First-principles data

| formula | symmetry | case | method | lowest zone-center optical phonon frequency (negative if imaginary) [cm^-1] |
|---|---|---|---|---|
| CO₂ | Pbcn | at a pressure of 8 GPa | optB86b-vdW | -40.25 |
| ordered Zr₀.₅Ti₀.₅MoSi | Pmn2₁ | - | PET-MAD-S 1.6 (machine-learned potential) | 129.8 |